CrO(PO4) [Pnma]
functional: r²SCAN+U
mean combined spin moment of each Cr atom and the polarization it induces: 1 μB

Pr3Tl intermetallic [Pm-3m]
functional: DFT (r2SCAN)
Pr–Pr nearest-neighbor distance: 3.56 angstrom
Pr–Tl nearest-neighbor distance: 3.56 angstrom

Ba8As5O [I-4]
functional: r²SCAN+rVV10
density of states at the Fermi level: 0.69 per eV per atom

Ra2CaTe3 (radium calcium telluride) [P-3m1]
functional: r²SCAN+rVV10
ΔHf: -1.9 eV atom⁻¹

Na5BiO5 (sodium bismuth oxide) [C2/m]
functional: hybrid DFT (HSE06)
theoretical minimum direct energy gap: 2.64 eV
theoretical electronic band gap Eg with SOC included: 2.48 eV
theoretical SOC-corrected minimum direct gap: 2.67 eV

ThCoBi intermetallic [F-43m]
functional: DFT (r2SCAN)
distance to the convex hull: 61 meV per atom
cohesive energy: 4.76 eV atom⁻¹
ρ_calc: 11.56 g/cc
SOC-corrected formation energy: -0.413 eV atom⁻¹

AcRhPuO6 [P312]
functional: DFT (r2SCAN)
in-plane (ab) electron effective mass: 11 m0

Fe4Pd5 intermetallic [P6_3/mcm]
functional: DFT (r2SCAN)
density of states at the Fermi level: 0.69 per eV per atom

Ag3GaAl2 intermetallic [P2_1/m]
functional: DFT (r2SCAN)
Re(ε) at 633 nm: -14
Im(ε) at 633 nm: 30

ScZrPtZn [Pmmm]
functional: DFT (r2SCAN)
Sc 3d electron count per atom (filled states): 1.9
occupied Sc 3d band centre relative to EF: -2.34 eV
Zr 4d electron count per atom (filled states): 3.3
occupied Zr 4d band centre relative to EF: -2.49 eV
Pt 5d electron count per atom (filled states): 8.9
occupied Pt 5d band centre relative to EF: -4.00 eV

Ag9ZnAl2 intermetallic [P4/mmm]
functional: DFT (r2SCAN)
ρλ product along the least favorable axis: 11.7 ×10⁻¹⁶ Ω m²

(PH4)(HI2) [Cm]
functional: r²SCAN+rVV10 shifted to the HSE06 gap
refractive index in the long-wavelength limit: 1.91
electronic part of the relative permittivity (εel): 3.64
589 nm refractive index: 1.98
long-wavelength birefringence: 0.349
double refraction for 589 nm light: 0.411
νd: 17